Simulation summary

* hydroxylated α-Al₂O₃(0001) slab bearing 15.3 bridging OH per square nanometer of surface, band of the O-H stretch of hydrogen-bonded OH bonded to Hf (one mode per cell) at the reacting site after the step O-H* + O-Hf(OH)3* → (O)2Hf(OH)2* + H2O (earlier: HfCl4 binds at O-H and loses Cl as HCl, then H2O replaces the grafted group's Cl with OH, releasing HCl (three times)), 1.4 nm² cell: rev-vdW-DF2 (remark: not checked against measurements; the product may have lower forms) infrared intensity (per cell, field normal to the surface) 19 km/mol
* V_O defect in the interface region of a-La₂O₃ on a-SiO₂, 1.8 Å into the amorphous La2O3 from interface 1, at a site bonded to 4 La: hybrid DFT (HSE06) (remark: one site in one model; a metastable level; the glass itself may hold the carrier; a nearby site is lower; a lower state of another sort isn't counted; this method missed its lab check; includes rebonding) vertical level above valence band of amorphous La2O3 (charge +1 to 0) 4.89 eV, relaxation energy after the vertical transition (charge +1 to 0) 0.71 eV, vertical level above valence band of amorphous La2O3 (charge 0 to +1) 3.30 eV, relaxation energy after the vertical transition (charge 0 to +1) 0.88 eV, mass-weighted displacement ΔQ between the charge states (+1/0) 7.0 amu^½ Å
* clean Co(0001) single-crystal surface, ordered monolayer of the phosphonic acid C10H6F17O3P (R-PO(OH)2 → RPO3* + H2, R = 1H,1H,2H,2H-perfluorodecyl), 3.17 molecules per nm², 1 per cell: BEEF-vdW on rev-vdW-DF2 geometries (remark: not checked against measurements) reaction energy per molecule (from the uncoated surface and the gas, negative if favourable) -1.61 eV, work function of the uncoated surface 5.14 eV
* reaction Al(C2H5)3* → Al(C2H5)2* + C2H5* on Al-terminated RuAl(100) precovered with 1.9 chd per nm², 1.61 nm² cell, chd: 1,3-cyclohexadiene: r²SCAN+rVV10//rev-vdW-DF2 (remark: the same calculation in rev-vdW-DF2 missed its lab check on clean surfaces' barriers; the barrier may be too high, as the path starts above the reactants' lowest state; the clean surface's cell may differ in width) energy of the transition state less that on the clean surface, both relative to the gas 0.37 eV
* α-cristobalite SiO₂(101) surface with 4.9 single silanol groups/nm², reaction O-SiH2Me* + NH3 → O-SiHMe(NH2)* + H2 (co-reactant's ligand exchange; following O-H* + SiH3Me → O-SiH2Me* + H2; the grafted Si is bonded to one O of the surface), 1.63 nm² cell: transition-state theory on r²SCAN+rVV10 (remark: this method missed its lab check on barriers; a higher saddle may lie on the way) log10 of the rate of crossing the barrier in s⁻¹ (from the gas at 1 Torr, per free site, 100 °C) -6.4, log10 of the rate of crossing the barrier in s⁻¹ (from the gas at 1 Torr, per free site, 200 °C) -5.0, log10 of the rate of crossing the barrier in s⁻¹ (from the gas at 1 Torr, per free site, 300 °C) -4.1, log10 of the rate of crossing the barrier in s⁻¹ (from the gas at 1 Torr, per free site, 400 °C) -3.4, log10 of the rate constant of crossing the barrier in s⁻¹ (from the adsorbed state, 100 °C) -5.8, log10 of the rate constant of crossing the barrier in s⁻¹ (from the adsorbed state, 200 °C) -2.4
* HfO₂ on SiO₂ (both amorphous), O atom (bonded to 1 Si at 1.66 Å and 2 Hf at 2.01 to 2.36 Å; 5.2 Å from the defect's centre; 1.1 Å into the amorphous HfO2 from the interface) at an O vacancy with added H (charge +3; 0.9 Å into the amorphous HfO2 from the interface) in a stack: HSE06 ΔSCF (remark: atoms' shifts narrowly missed their lab check; one small model of the interface; includes a wider rearrangement of the stack; atoms move off their sites; the passivant doesn't stay bonded at the defect) core-level O 1s binding-energy shift (relative to the same atom without the defect) 1.30 eV
* cobalt disilicide [Fm3̄m], one added atom of platinum, having taken the site of one Co, which it pushed off: DFT (r2SCAN) (remark: not checked against measurements; a lower pair with a displaced host atom isn't counted; probably only metastable against splitting into two defects) formation energy relative to that of Pt's most stable site (extreme Co-rich limit, where a native defect costs no energy) 0.23 eV, formation energy relative to that of Pt's most stable site (extreme Si-rich limit, where a native defect costs no energy) 1.17 eV, formation energy relative to that of Pt's most stable site (chemical potentials midway between their two extremes) 0.70 eV
* GaN(101̄0) slab with a single H adsorbed on every top-layer N and a single NH₂ on every top-layer Ga, band of the scissor of NH2 bonded to Ga (2 modes per cell) at the reacting site before the step N-H* + SiMe3(NMe2) → N-SiMe3* + HNMe2, 1.0 nm² cell: DFT-PBEsol (remark: not checked against measurements) infrared intensity (per cell, field normal to the surface) 18 km/mol
* reactant adduct in the vapor-phase ligand-exchange step GaH₂F + BH₃ → GaH₃ + BH₂F, singlet: ωB97M-V//ωB97X-D3(BJ) (remark: not checked against measurements) enthalpy at 298 K relative to the separated reactants -119.9 kJ/mol
* atomic H on the Mo/Si-terminated tetragonal MoSi2(110) surface, 1.9 H atoms/nm², most stable site: r²SCAN+rVV10 on rescaled rev-vdW-DF2 geometries (remark: the same calculation in rev-vdW-DF2 missed its lab check on pure metals) adsorption energy (H taken from gaseous ½ H2, negative if exothermic) -0.30 eV
* Si(001)–Si₄O₅N₂ interface, O atom (bonded to 2 Si at 1.63 to 1.64 Å with an angle of 130°; 0.2 Å from the defect's centre; 3.2 Å into the amorphous Si4O5N2 from the interface) at an N vacancy (charge 0; spin moment 1 μB; 3.0 Å into the amorphous Si4O5N2 from the interface) in a stack: hybrid DFT (HSE06) (remark: one small model of the interface; atoms move off their sites) intrinsic-atomic-orbital (IAO) charge of O (ground state) -0.92 e
* substrate-free Hf₀.₅Zr₀.₅O₂ film 6 cation layers thick, cut parallel to the (001) plane of the tetragonal P42/nmc crystal, indexed on a 3.6 × 3.6 × 5.2 Å cell, Hf and Zr in alternate planes, with 4 H2O taken up on each face per 26 Å² cell: HSE06 on r²SCAN+rVV10 geometries (remark: not checked against measurements; it may have no barrier to the lower form; some molecules are loosely bound and turn easily; sensitive to the arrangement of H; only metastable) magnitude of the difference between its faces' vacuum levels 0.08 eV
* AlN (0001) growth surface, 2×2, with N adatoms and H surface coverage, neutral B atom on Al's site, 1.00 nm² cell: r²SCAN+rVV10 Bader charge of the B atom (in the top atomic layer (a covered site)) 2.13 e, Bader charge of the B atom (in the fifth atomic layer) 2.19 e
* SiH₂OCH₃* → CH₃O* + SiH₂* on the Si-terminated HfSi(210) surface (b < c < a): harmonic transition-state theory on RPBE//rev-vdW-DF2 log10 of the forward rate constant in s⁻¹ (200 °C) 9.2, log10 of the forward rate constant in s⁻¹ (300 °C) 10.0, log10 of the forward rate constant in s⁻¹ (400 °C) 10.6, log10 of the backward rate constant in s⁻¹ (300 °C, per site at unit coverages) 5.8
* (2×1) Si₀.₅Ge₀.₅(100) with one hydrogen atom chemisorbed on each atom of the surface dimers, etch step (*Si)2GeH2 → the surface without it + GeH2(g) (GeH2 leaving; once the site has reacted with 1 H2), at the Ge that starts bonded to H at 1.53, H at 1.54, Si at 2.39 and Si at 2.40 Å, whose 2.40 Å bond breaks, whose 2.39 Å bond breaks, 1.22 nm² cell: r²SCAN+rVV10 (remark: this method missed its lab check on barriers; no saddle was found; one random arrangement of the alloy) activation barrier 4.40 eV
* bixbyite In2O3 [Ia-3], N on O's site next to a vacancy of O, net spin 1 μB at charge +2 and 0 μB at charge +1, in a metastable form at charge +2: r²SCAN + one-dimensional multiphonon theory with HSE06 coupling (remark: one charge is never the lowest (negative U); other routes probably dominate; such values missed their lab check badly, and real capture can be far faster) direct multiphonon capture cross-section at 300 K (electron capture at charge +2) 1.5e-16 cm²
* GeO₂ in the amorphous state, one He atom, at one cell's bottleneck, in a ring of 8 Ge and 8 O atoms, centred 2.24 Å from the nearest atom of the undisturbed glass, closest contact He to O 2.38 Å, at the transition state: r²SCAN+rVV10 (remark: a learned potential made the glass) harmonic wavenumber of the guest with the glass held still (highest mode) 370 cm-1, harmonic wavenumber of the guest with the glass held still (2nd highest mode) 270 cm-1
* GaAs (110) surface, bare before adsorption, with 4.4 × 10¹⁴ O atoms/cm² adsorbed, removal of one surface atom as GaO(g), 1.35 nm² cell: r²SCAN+rVV10 (remark: not checked against measurements; a rebuilt layer, which a real surface needn't reach; an upper bound) removal energy (at the easiest site found, with any ligands taken from the surface) 6.54 eV
* Ni3Al [Pm-3m], Br trapped at a vacancy of Al, Br next to 12 Ni: DFT (r2SCAN) (remark: run without spin, though r2SCAN would give the crystal moments) Bader charge of Br -0.36 e, Bader volume of Br 15.3 Å³
* molybdenum [Im3̄m], cleavage fracture on a (100) plane decorated with Hf_Mo substitutional defects, 2.52 Hf per nm² or 1 per 4 primitive cells of the plane, neutral cell, cut between atomic planes 1.58 Å apart: RPBE on rescaled r²SCAN geometries (remark: not checked against measurements; may be of another magnetic state) change in the rigid work of separation per Hf atom (from the pure crystal's) -0.77 eV, peak traction (in rigid separation, estimated at r2SCAN's peak opening) 35.3 GPa, relative change in the peak traction (from the pure crystal's, estimated at r2SCAN's peak opening) -5.0 %
* amorphous-phase Ru₅₄W₃₆N₁₀, melt-quenched: r²SCAN on PBEsol geometries (remark: not fully relaxed; a learned potential made the glass) rough share of the projected density of states at the Fermi level (on Ru) 68 %, rough share of the projected density of states at the Fermi level (on W) 31 %, rough share of the projected density of states at the Fermi level (on N) 1 %
* Ta–N bond scission by H₃PO₄(aq) in the TaO(OH)₂-NHTaO(OH)₂ cluster model of an oxidized Ta nitride surface, 3 further explicit waters, etchant at 1 mol/L, a path on which the metal first binds the new group: PBE0-D3(BJ)/SMD//B3LYP-D4 (remark: this method missed its lab check; the change with temperature is unreliable; another path, with a much lower barrier, may be taken instead; rough, as its top isn't a saddle; the metal has fewer neighbors than in many solids, so may react far more easily than its film; the metal may hold too few waters; ωB97M-V's barriers on metals are below measured ones; forms with a further bridge, which can be much lower, were left out) log10 of the Eyring rate per bond in s⁻¹ (80 °C, 1 mol/L of etchant) 7.3, log10 of the Eyring rate per bond in s⁻¹ (160 °C, 1 mol/L of etchant) 8.5
* gaseous FeF(CO)2, name: dicarbonylfluoroiron: binary-encounter-Bethe (BEB) theory on G0W0 levels//ωB97X-D3(BJ) (remark: not checked against measurements; a ground state's spin is unsure) electron-impact ionization rate coefficient (Maxwellian electrons, kT = 2 eV) 2.7e-16 m³/s, electron-impact ionization rate coefficient (Maxwellian electrons, kT = 3 eV) 1.8e-15 m³/s, electron-impact ionization rate coefficient (Maxwellian electrons, kT = 5 eV) 1.1e-14 m³/s, electron-impact ionization rate coefficient (Maxwellian electrons, kT = 10 eV) 6.2e-14 m³/s
* ordered In₀.₁₂₅Al₀.₈₇₅N [Cm], Ir-on-In substitution, an ordered alloy: DD-RSH-CAM emission width at 300 K (hole capture at charge 0) 0.58 eV
* hydroxylated m-HfO₂(001) with 7.6 bridging OH/nm², band of the antisymmetric Hf-O stretch of OH bonded to two Hf (3 modes per cell) at the reacting site after the step O-H* + HfCl4 → O-HfCl3* + HCl, 1.1 nm² cell: r²SCAN+rVV10 (remark: the product may have lower forms) mean length of the stretching bonds 2.122 Å, Cartesian force constant between the bond's two atoms (along the bond) 6.1 eV/Å²
* C-type scandium(III) oxide, Ag interstitial, with the pure elements as reservoirs: r²SCAN with HSE06 band edges (remark: a lower state may be missing; not checked against measurements) formation energy with Fermi level in mid gap 4.47 eV, most stable charge with Fermi level in mid gap 1 e
* wurtzite aluminium nitride [P6₃mc], Ga–B complex (Ga_Al–B_Al), charge +1, spin 1/2, about C1 symmetry, nucleus: B with 3 N at 1.52 to 1.53 Å, part of the defect, 2.7 Å from the atom with the most spin: hybrid DFT (HSE06) (remark: in a test radical the isotropic part was over 25% off the all-electron value) isotropic ¹¹B hyperfine coupling a -0.81 MHz, axial ¹¹B hyperfine coupling b (A∥ = a + 2b) 0.78 MHz
* an O vacancy near the interface of amorphous ZrO2 on amorphous Al2O3, 4.1 Å into the amorphous Al2O3 from interface 1, at a site bonded to 3 Al, Fermi level at the VBM of amorphous ZrO2, against O2 molecules: DFT (r2SCAN) (remark: one site in one model; a nearby site is lower; a lower state of another sort isn't counted; a lower structure may be missing; not checked against measurements) formation energy (charge +2) 0.09 eV
* elemental silicon [P6₃/mmc], hexagonal-diamond structure, in shear on (0001) along [1-100], other stresses relaxed: DFT (r2SCAN) strain energy (at 1.4% shear strain) 0.7 meV/atom, strain energy (at 3.5% shear strain) 4.2 meV/atom, strain energy (at 7% shear strain) 16.6 meV/atom, strain energy (at 10.5% shear strain) 37.2 meV/atom, strain energy (at 14% shear strain) 65.6 meV/atom, strain energy (at 17.5% shear strain) 101.0 meV/atom
* sinoite (disilicon dinitride oxide), P–B complex (P_Si–B_Si), charge 0, C1 symmetry, local vibrational mode: the highest of 2, mainly a stretch of O-P: HSE06 at r²SCAN's lattice (remark: its lab check passed, but had no case like this; may lie within the host's longitudinal optical band) harmonic wavenumber 1261 cm-1
* niobium subnitride [P3̄1m], vacancy-mediated migration of vanadium, on Nb's site, paired with a vacancy of Nb, rich limits set by the pure elements or spontaneous vacancies, ignoring other compounds: PBEsol on r²SCAN geometries (remark: the same calculation in r2SCAN missed its lab check; diffusion in real samples may be far faster) activation energy of diffusion with equilibrium vacancies (Nb-rich) 6.09 eV, activation energy of diffusion with equilibrium vacancies (N-rich) 4.48 eV
* 4H-carborundum, Os-on-Si substitution, 4H polytype, charge +2, spin 1, on the quasi-cubic site of Si, about C3v symmetry, nucleus: C with 1 Os at 1.94 Å and 3 Si at 1.94 Å, 1.94 Å from the atom with the most spin: hybrid DFT (HSE06) isotropic ¹³C hyperfine coupling a -10.6 MHz, axial ¹³C hyperfine coupling b (A∥ = a + 2b) -2.43 MHz, net spin on the atom (in its Voronoi cell) 0.084 electrons, net s spin on the atom (in its PAW sphere) -0.002 electrons, net p spin on the atom (in its PAW sphere) 0.031 electrons